First-principles data

| Crystal | Symmetry | Case | Theory | Remark | Result |
|---|---|---|---|---|---|
| Fe5Ir4 | I4/mmm | (110) surface, 11.0 Å film | DFT (PBEsol) | - | surface energy 3.1 J/m2 |
| MnMgRb2F6 | #123 | Ag atom occupying a Mg lattice site, sublattice concentration 1/4 | DFT (PBEsol) | not the ground state | net spin moment of the cell 19 μB; largest spin moment on one atom 4.015 μB |